Formula  Symmetry  Functional  Result
monoclinic Hf4SnTe5  C2/m  r²SCAN+rVV10  DOS(EF) (with SOC) 0.39 per eV per atom
tetragonal Hf2ZrP2  P4/mbm  r²SCAN  DOS(EF) (with SOC) 0.35 per eV per atom; cohesive energy Ec including the spin-orbit interaction 6.10 eV atom⁻¹
hexagonal Hf2CoAs2  P6_3/mmc  r²SCAN  DOS(EF) (with SOC) 0.27 per eV per atom
Th3B2N3  Cmmm  r²SCAN  DOS(EF) (with SOC) 0.31 per eV per atom